GGA-PBEsol gives the band of the scissor of PH2 bonded to Si (one mode per cell) at the reacting site after the step PH3(g) → PH2* + H* (at two bonded surface atoms (bare Si and bare Si)) on otherwise H-covered Si(110) (1.3 nm² cell) (remark: not checked against measurements; the product may have lower forms) a per-cell infrared absorption intensity for light polarized normal to the surface of 1.1 km/mol.

r²SCAN+rVV10 gives the band of the antisymmetric deformation of CH3 bonded to O (4 modes per cell) at the reacting site after the step O-H* + Si(nPr)(OMe)3 → O-Si(nPr)(OMe)2* + MeOH on amorphous SiO2 with 4.1 OH/nm² (supercell cross-section 1.5 nm²) (remark: not checked against measurements; one small patch, and a learned potential made the glass; the product may have lower forms) a per-cell infrared absorption intensity for light polarized normal to the surface of 5.3 km/mol.

GGA-PBEsol gives the band of the antisymmetric N-H stretch of weakly hydrogen-bonded NH2 bonded to Si (2 modes per cell) at the reacting site before the step N-H* + SiMe2(NMe2)2 → N-SiMe2(NMe2)* + HNMe2 on (0001) surface of β-Si3N4 bearing 6.0 NH2 and 6.0 NH per square nanometer (supercell cross-section 1.5 nm²) (remark: not checked against measurements) a per-cell infrared absorption intensity for light polarized normal to the surface of 15 km/mol.